With r2SCAN on r2SCAN+rVV10 geometries, we obtain for a surface Hf atom (bonded to 5 O and N, and to C of the adsorbate; 1.3 Å below the adsorbate-free surface's top heavy atom) beside intact adsorbed CO on aminated monoclinic HfO2(001), with 3.8 bridging NH2 and 3.8 bridging OH per nm² (coverage 0.95 per nm²) (remark: the surface is metastable, as it has a lower form) a Q_Bader of Hf (ground state) of 2.58 e and a Hf Bader charge (core-hole state, incl. hole charge) of 2.72 e.

With r2SCAN, we obtain for Hf replacing Al in niobium trialuminide in I4/mmm, #139 (the lowest of the inequivalent sites) a Hf Bader charge of 0.84 e, a local magnetic moment on Hf of 0 Bohr magnetons, a relaxation volume of 8.5 Å3, a nearest Hf–Nb separation of 2.81 Å and a nearest Hf–Al separation of 2.90 Å.

With r2SCAN, we obtain for Hf on Ti's site in amorphous Ti42Si8N50 (mean over sites) (remark: a learned potential made the glass) a q_Bader(Hf) of 2.11 e, a volume of the Bader basin of Hf of 11.6 Å3, a magnetic moment of Hf of 0 Bohr magnetons and a first-neighbour distance of the Hf atom of 2.09 Å.

Calculations on interstitial Hf in amorphous Ni50Zr50 (relaxed from the largest voids, mean over sites) with r2SCAN (remark: a learned potential made the glass) yield a Bader partial charge of hafnium at rest, not at the saddle point of 0.95 e, an atomic volume of Hf at its relaxed site from Bader analysis of 17.0 Å3, a magnetic moment of Hf at rest (not at a saddle point) of 0 Bohr magnetons and a nearest-neighbour distance from Hf at its equilibrium position of 2.48 Å.